Compound; Case; Functional; Remark; C_Q(¹⁷O) [MHz]
amorphous InGaZnO4 quenched at 270 K/ps; "O atom (bonded to 2 In and 1 Ga; 3.83 Å from the defect) at an O vacancy (charge 0; the missing O was bonded to 2 In and 2 Zn; nearest metals In at 1.4 Å, Zn at 2.0 Å, Zn at 2.0 Å, Zn at 3.3 Å and Ga at 3.3 Å)"; LAK on r2SCAN geometries; "such values missed their lab check; a learned potential made the glass; the structure isn't a minimum in HSE06; includes a lasting rearrangement of the glass"; 5.05